Computed values

At the rev-vdW-DF2 level, Bi substituting for Se (site 4 of 4) in 4H-NbSe2 (P-6m2) (1 in 24) shows a substitution energy of 1.75 eV. According to MACE-MPA-0 (machine-learned potential), Se on the P site (site 4 of 6) in GaAl2P3 (Pm, No. 6) (1 in 12) has a substitution energy of 0.06 eV. At the PBEsol level, F on the O site (site 6 of 6) in Sr2H3B5O11 (C2, No. 5) (1 in 22) shows a substitution energy of 3.67 eV. At the LDA level, Pd on the Rh site in WRh3 (P63/mmc, No. 194) (1 in 18) (remark: doubtful: it includes the strain energy of another functional's geometry) shows a substitution energy of 0.47 eV. At the AM05 level, Cl on the O site (site 3 of 4) in MgZnO2 (Cmmm, No. 65) (1 in 12) (remark: doubtful: it includes the strain energy of another functional's geometry) shows a substitution energy of 4.97 eV. At the r2SCAN level, Mn on the vanadium site in A15 V3Co (1 in 24) (remark: doubtful) shows a substitution energy of 0.27 eV. According to r2SCAN, Bi substituting for W in W2MoReS8 (Imm2) (1 in 4) (remark: doubtful: it includes the strain energy of another functional's geometry) has a substitution energy of 6.04 eV. According to MACE-MPA-0 (machine-learned potential), Bi on the Sb site (8-fold site) in uranium diantimonide (P4/nmm, No. 129) (1 in 16) has a substitution energy of 0.53 eV. At the GAM level, Cd on the Zn site in ZnMn3O7 (R-3, No. 148) (1 in 4) (remark: not the ground state; doubtful: it includes the strain energy of another functional's geometry) shows a substitution energy of 0.70 eV. At the HSE06 level, Sb substituting for Se (site 3 of 4) in Cd5ZnS2Se4 (Cm) (1 in 12) shows a substitution energy of 2.84 eV. According to r²SCAN+rVV10, Rh on the Ta site in 2H-tantalum disulphide (P63/mmc, No. 194) (1 in 8) has a substitution energy of 1.74 eV. According to PBEsol, Be on the Co site in Co2ZrSi2 (I4/mmm, No. 139) (1 in 10) has a substitution energy of 1.02 eV. According to vdW-DF2, P on the O site in Na2Ba2UO2S4 (P-1, No. 2) (1 in 6) (remark: doubtful: it includes the strain energy of another functional's geometry) has a substitution energy of 5.87 eV. According to r2SCAN, Se substituting for Br in Rb2PdI2Br4 (I4/mmm) (1 in 16) (remark: doubtful) has a substitution energy of 1.33 eV. According to r2SCAN, Ge on the Se site (site 1 of 3) in Ag3PSe4 (Pmn21, No. 31) (1 in 16) has a substitution energy of 1.43 eV. At the r²SCAN+D4 level, Cd on the As site (6-fold site) in As2SSe2 (C2/m, No. 12) (1 in 12) shows a substitution energy of -0.64 eV. At the HSE06 level, P substituting for C in Mg2Rh6C (Fm-3m) (1 in 4) shows a substitution energy of -1.48 eV. According to PBEsol, Te on the S site in Cs4SSe (R-3m, No. 166) (1 in 4) has a substitution energy of 0.24 eV. At the r2SCAN level, Ti on the Sn site in ilmenite-type calcium metastannate (1 in 8) shows a substitution energy of -4.27 eV. At the HSE06 level, Nb substituting for Ta (site 1 of 3) in TiTaC2 (P4mm) (1 in 12) shows a substitution energy of 0.17 eV. According to PBEsol, Ga on the Ge site in CuTiGe (I4/mmm, No. 139) (1 in 18) has a substitution energy of 0.57 eV. At the r2SCAN level, Ta substituting for Cu in chalcopyrite CuBSe2 (I-42d) (1 in 8) shows a substitution energy of 3.77 eV. At the MACE-MPA-0 (machine-learned potential) level, Rh substituting for Zr (8-fold site) in Zr3GeO8 (I-42m) (1 in 6) shows a substitution energy of 10.39 eV. At the PET-MAD-S 1.6 (machine-learned potential) level, Ge on the P site in AgCuPS4 (I-4, No. 82) (1 in 5) shows a substitution energy of 0.61 eV. According to PBEsol, Cu substituting for Co in Mn3Co (Pm-3m) (1 in 8) (remark: doubtful) has a substitution energy of 0.82 eV. According to HSE06, Hf on the Zr site in ZrIrPt2 (P4/mmm, No. 123) (1 in 8) has a substitution energy of -0.13 eV. At the PBEsol level, P substituting for S (site 3 of 4) in Cd4Zn3S4Se3 (R3m) (1 in 12) (remark: doubtful: it relaxed to a cell whose proportions differ from the given one's by over 8%) shows a substitution energy of 2.35 eV. According to LDA, Al on the Si site in Ge5Si (P31m, No. 157) (1 in 6) (remark: doubtful: it includes the strain energy of another functional's geometry) has a substitution energy of 0.10 eV. At the HSE06 level, La on the Sr site in SrMgNiGa (R3m, No. 160) (1 in 8) shows a substitution energy of -0.27 eV. According to r2SCAN, Cd substituting for Ga (site 1 of 3) in La4Ga3Sn (Pmm2) (1 in 12) has a substitution energy of 0.96 eV. According to PBEsol, In on the Mg site in MgZrPtPd (F-43m, No. 216) (1 in 8) has a substitution energy of 0.17 eV. According to r²SCAN+rVV10, Pb substituting for Sn in Cu2HgSnTe4 (I-42m) (1 in 4) has a substitution energy of 0.34 eV.